First-principles data

[r2SCAN meta-GGA] orthorhombic CsGd2Ag3Te5 (Cmcm): formation energy from the elements = -1.05 eV atom⁻¹
[r2SCAN+rVV10] triclinic Ag8Hg3Sn4NbSe16 (P1): mean atomic volume = 27.1 Å^3/atom
[r2SCAN+rVV10] Mn3Co4Al (I4/mmm): bulk modulus K = 209 GPa
[r2SCAN meta-GGA] (1 0 0)-oriented tetragonal RbNa3Li12Ge4O16 surface (I4/m): surface energy γ = 0.99 J m-2
[r2SCAN meta-GGA] (0 1 0)-oriented orthorhombic Mg2GaAsN4 surface (Pmn21): ionization potential = 4.73 eV
[r2SCAN meta-GGA] hexagonal HoCuPb (P63/mmc): mean atomic volume = 22.1 Å^3/atom
[r2SCAN+rVV10] Pd20Sb7 (R-3), (12-32) surface: work function Φ = 4.71 eV
[r2SCAN meta-GGA] orthorhombic SrLa2O4 (Pnma): bulk modulus K = 86 GPa
[r2SCAN meta-GGA] (0 0 1)-oriented monoclinic Fe5Co4Ge surface (C2/m): surface energy γ = 2.47 J m-2
[r2SCAN+rVV10] Sb(TeO3)Cl (Pnma): formation energy from the elements = -1.26 eV atom⁻¹
[r2SCAN meta-GGA] (1 1 1)-oriented tetragonal CaSc4Au5 surface (P4/mmm): work function Φ = 3.37 eV
[r2SCAN meta-GGA] Sr5YO6 (C2/m), (131) surface: work function Φ = 3.12 eV
[the study of a defect (r2SCAN, along one configuration coordinate)] monoclinic Cu2ZnGeTeS3 (Cm), point defect Nb(Cu): FWHM of the defect emission band at 300 K = 0.21 eV, defect Huang-Rhys factor S = 5.0
[r2SCAN meta-GGA] (1 0 0)-oriented monoclinic In3PTe3 surface (Cm): surface energy γ = 0.35 J m-2
[r2SCAN+rVV10] cubic Ag3(NO3)Se (P213): mass density = 6.05 g/cc, E_hull (compound itself excluded from the hull) = 200 meV per atom, cohesive energy per atom = 3.44 eV atom⁻¹
[r2SCAN meta-GGA] Ti6N (P-31m), interstitial B: binding energy (BE) of one additional B atom = 0.50 eV, relaxation volume of one B interstitial = 8.9 Å3, change in the cell's net magnetic moment due to a single boron interstitial = 0.00 Bohr magnetons
[r2SCAN meta-GGA] Cu7MgIn8Te16 (I-4), (101) surface: surface energy γ = 0.26 J m-2
[r2SCAN meta-GGA] (1 1 0)-oriented tetragonal MgCu8 surface (I4/mmm): surface energy γ = 1.43 J m-2
[r2SCANh] tetragonal Cd8PbGe7P16 (I-4): mean atomic volume = 22.8 Å^3/atom
[r2SCAN meta-GGA] HfNb3N6 (P21/m): mass density = 8.23 g/cc, E_hull (compound itself excluded from the hull) = 43 meV per atom, cohesive energy per atom = 6.69 eV atom⁻¹, electronic DOS g(EF) = 0.23 per eV per atom
[r2SCAN+rVV10] (0 1 0)-oriented orthorhombic Y3InTe2 surface (Immm): surface energy γ = 0.73 J m-2
[r2SCAN meta-GGA] orthorhombic EuMn2B6 (Immm): elastic shear modulus = 171 GPa, elastic modulus (E) = 392 GPa
[r2SCAN meta-GGA] monoclinic Ba2PtIn3 (Cm): mean atomic volume = 30.7 Å^3/atom
[r2SCAN+U ΔSCF, scaled to measurement] hexagonal Gd2OSeF2 (P63/m): predicted lowest Ce³⁺ 4f → 5d excitation energy = 2.47 eV
[r2SCAN meta-GGA] (1 0 0)-oriented orthorhombic Mg6Pt surface (Cmcm): surface energy γ = 0.87 J m-2
[r2SCAN+rVV10] (0 1 0)-oriented orthorhombic Ta4Ga2N surface (Pbam): work function Φ = 4.24 eV
[the study of adsorption in HSE06+D4 (starting from r2SCAN's structures)] (1 0 1)-oriented tetragonal HfZr2Ni4Sb4 surface (I-42m), slab: large: carbon adsorption energy E_ads at the HSE06-D4 level = 2.24 eV
[r2SCAN+rVV10] (1 0 0)-oriented cubic Ta3Al surface (Pm-3n): work function Φ = 4.08 eV
[r2SCAN+D4] monoclinic TiS3 (P21/m): formation energy from the elements = -1.16 eV atom⁻¹
[r2SCAN meta-GGA] rhombohedral Ba2SrV2O8 (R3m): mass density = 4.96 g/cc, E_hull (compound itself excluded from the hull) = 9 meV per atom, cohesive energy per atom = 6.05 eV atom⁻¹
[r2SCAN meta-GGA] tetragonal MgHgTe2 (I-42d): high-frequency dielectric constant ε∞ (r2SCAN) = 7.62
[r2SCAN meta-GGA] wurtzstannite Cu2HgGeS4: elastic shear modulus = 29 GPa, elastic modulus (E) = 78 GPa